First-principles data

According to r2SCAN, Ag₄Br₂ClF₂ (No. 12) has an E_f of -0.79 eV atom⁻¹.

According to r2SCAN+rVV10, GeVSe3 (P21/m) has an E_f of -0.60 eV atom⁻¹.